{"formula": "beta-gallia", "case": "substitutional Zn impurity at the Ga site adjacent to a substitutional Al impurity at the Ga site, charge 0, spin 1/2, on the Ga site with 4 O at a mean 1.84 Å and the Ga site with 6 O at a mean 2.00 Å, about C1 symmetry, nucleus: Ga with 4 O at 1.81 to 1.91 Å, 1.91 Å from the atom with the most spin", "xc": "PBEsol on HSE06 geometries", "remark": "the isotropic part lacks core polarization", "gallium-69 contact hyperfine constant [MHz]": -51.3, "⁶⁹Ga anisotropic hyperfine parameter b (A∥ = a + 2b) [MHz]": -1.15}
{"formula": "o-phase Hf0.5Zr0.5O2 MIM stack with TiN(111) as both electrodes", "case": "O atom (bonded to 2 Ti at 2.14 to 2.33 Å and 3 Zr at 2.22 to 2.37 Å; 2.4 Å from the defect's centre; 1.5 Å outside the electrode's outer plane that the polarization points towards) at a Ti vacancy (in the electrode's outer plane that the polarization points towards) in a stack", "xc": "LAK ΔSCF on r2SCAN geometries", "remark": "atoms' shifts narrowly missed their lab check; one small model of the interface; atoms move off their sites; the stack's own moments are left out; the shift's zero is unsure by a few tenths of an eV", "O 1s core-level binding energy shift, referenced to the mean line 3 to 5.5 Å from the metal in orthorhombic Hf0.5Zr0.5O2 without the defect [eV]": -0.26}
{"formula": "aqueous [ReO3(C2HO4)(H2O)2]", "case": "distorted octahedral, singlet, ligand bound by 1 carboxyl O, protonated at carboxyl O; ligand, in any protonation state: oxalate", "xc": "B3LYP-D4/C-PCM with no outer waters", "highest vibrational wavenumber in the harmonic approximation [cm^-1]": 3785}
{"formula": "titanium disilicide (TiSi2)", "sg": "Fddd", "case": "substitutional Ir impurity at the Si site, element-rich limits at μi = μi(pure element) or where a vacancy formation energy reaches zero, other compounds neglected", "xc": "PBEsol on r2SCAN geometries", "remark": "not checked against measurements", "Ir impurity formation energy in the Ti-rich limit, referenced to bulk Ir [eV]": 0.16, "Ir impurity formation energy in the Si-rich limit, referenced to bulk Ir [eV]": 1.16}
{"formula": "S3 Se1 Zn4", "sg": "P-43m", "case": "Pd interstitial, ordered alloy", "xc": "HSE06", "remark": "a lower state may be missing; less sure for a partly filled d or f shell; the host's gap may be too narrow; this method missed its lab check", "trap level Et − Ev (+1/0) [eV]": 0.97, "trap depth Ec − Et (+1/0) [eV]": 2.07}
{"formula": "reaction Al(EtCp)(CH3)2* → Al(EtCp)(CH3)* + CH3* on Al-terminated Ni2Al3(10-11)", "xc": "harmonic transition-state theory on rev-vdW-DF2", "remark": "this method missed its lab check on barriers; the saddle has no imaginary mode on a rigid slab; the saddle is mainly another motion than the bond's breaking; further bonds break past the saddle", "base-10 logarithm of the reactive sticking coefficient at 300 °C": 0.0}
{"formula": "AlN(10-10), with one NH2 on each top Al and one H on each top N", "case": "band of the Al-N stretch of NH2 bonded to Al (the higher in wavenumber of 2 such; one mode per cell) at the reacting site before the step N-H* + HfCl4 → N-HfCl3* + HCl, 0.9 nm² cell", "xc": "r2SCAN+rVV10", "remark": "less sure, as it couples to atoms that were held", "portion of the band attributable to the stated motion [%]": 79}
{"formula": "clean NiAl(110) surface", "case": "ordered monolayer of the phosphonic acid C4H11O3P (R-PO(OH)2 → RPO3H* + ½ H2, R = butyl), packing density 3.46 molecules/nm², 2 per supercell", "xc": "r2SCAN+rVV10 on rev-vdW-DF2 geometries", "remark": "not checked against measurements", "reaction energy per molecule relative to the uncoated surface and gas-phase molecules (negative = favorable) [eV]": -2.59, "work function Φ of the uncoated substrate [eV]": 4.88}
{"formula": "vapor-phase conversion of In(CH3)3 and SiCl(CH3)3 into In(CH3)2Cl and Si(CH3)4 by exchange of ligands", "xc": "ωB97X-D3(BJ)", "r(In–C) of the reacting bond in the first reactant [Å]": 2.15, "Mayer bond order in reactant 1 of the In–C bond involved in the reaction": 1.03, "Hirshfeld charge q_In in reactant 1 [e]": 0.60, "length of the silicon–chlorine bond that reacts in the second reactant [Å]": 2.08, "MBO(Si–Cl) for the reacting bond in the second reactant": 1.09, "Hirshfeld charge of the silicon atom in the second reactant [e]": 0.39}
{"formula": "Si3H8* dissociation into SiH3SiHSiH3* and H* on Si-terminated NbSi2(10-12) with 16.3 preadsorbed F atoms per nm²", "case": "1.53 nm² surface supercell", "xc": "rev-vdW-DF2", "remark": "this method missed its lab check on clean surfaces' barriers; the layer has a lower arrangement that the search missed; the surface itself rearranges; counts from the reactant's rearranged layer; may include a further rebuilding of the surface; it binds differently on the clean surface", "TS energy shift, covered minus clean surface, gas-referenced [eV]": 1.91}
{"formula": "one scandium atom incorporated on the silicon sublattice of CoSi2 at 1.9 Å below the Co/Si-terminated (110) face", "xc": "rev-vdW-DF2", "remark": "this method missed its lab check on pure metals", "energy to replace one silicon atom with scandium using the elemental solids as reservoirs [eV]": 0.18, "impurity segregation energy, E(this site) − E(same site type 3.8 Å deep) [eV]": 0.00}
{"formula": "adsorbate-free Pd (111) facet", "case": "Ru atom (bonded to 4 O) of intact adsorbed RuO4, adsorbate coverage of 0.95 per nm²", "xc": "r2SCAN ΔSCF on r2SCAN+rVV10 geometries", "remark": "not checked against measurements; less sure for a transition metal in a compound", "Ru 3d5/2 BE shift from Ru with 4 bonded O neighbors in RuO4 vapor (WF of the adsorbate-free surface added) [eV]": -7.37, "ruthenium 3d5/2 chemical shift (initial-state part, relative to ruthenium bonded to 4 O in RuO4 vapour, after adding the work function of the surface without adsorbates) [eV]": -2.88, "final-state (FS) term of the Ru 3d5/2 CLS (ref. Ru bound to 4 O in RuO4 gas, adsorbate-free surface WF added) [eV]": -4.49}
{"formula": "short-circuited CoSi2/o-Hf0.5Zr0.5O2/CoSi2 heterostructure (polar Pca2_1 phase, Si-terminated electrodes, all layers (001)-oriented)", "case": "8 cation planes thick, ordered alloy, fluorite-type CoSi2 strained to fit the film, abrupt single-domain model, polarization counted from cubic fluorite, with 1/2 F added for each outermost cation at its top interface, at the bottom electrode", "xc": "RPBE on r2SCAN+rVV10 geometries", "remark": "the same calculation in r2SCAN+rVV10 missed its lab check; the electrode is strained by up to 5.1%; an electrode reconstructed; includes any change in the interface's bonding", "electron barrier with polarization pointing away from the electrode minus that with it pointing toward the electrode [eV]": -0.05}
{"formula": "a-InGaZnO (In:Ga:Zn = 2:1:1)", "case": "O atom (of those within 4 Å) whose 1s level changes most at interstitial H (charge -1)", "xc": "HSE06 ΔSCF on r2SCAN geometries", "remark": "not checked against measurements; a learned potential made the glass; without the cell's charged background, about 0.2 eV higher per unit of positive charge; some sites aren't minima in HSE06; some sites include a lasting rearrangement of the glass; most sites probably have a lower form", "avg. ΔBE(O 1s) (4 sites bonded to 1 In + 1 Ga + 1 Zn, vs. mean O BE of the defect-free film) [eV]": -0.35}
{"formula": "gallium mononitride (GaN)", "case": "H interstitial adjacent to a substitutional Ca impurity at the Ga site, charge +1, spin 1/2, about C1 symmetry, nucleus: Ca with 4 N at 2.20 to 2.28 Å, part of the defect, 2.28 Å from the atom with the most spin", "xc": "PBEsol on HSE06 geometries", "remark": "the isotropic part lacks core polarization", "a_iso for calcium-43 [MHz]": -0.41, "anisotropic ⁴³Ca hyperfine constant b (A∥ = a + 2b) [MHz]": -2.76}
{"formula": "monoclinic zirconium oxide", "case": "O monovacancy adjacent to a substitutional Mg impurity at the Zr site, charge -1, spin 1/2, on the O site with 3 Zr at a mean 2.09 Å, about C1 symmetry, nucleus: Zr with 6 O at 2.04 to 2.26 Å, with the most spin", "xc": "HSE06", "remark": "hardly checked against measurements for such a metal; the orbital term is left out, and may be large; the isotropic part lacks core polarization", "b(⁹¹Zr) (axial hf coupling, A∥ = a + 2b) [MHz]": -15.9}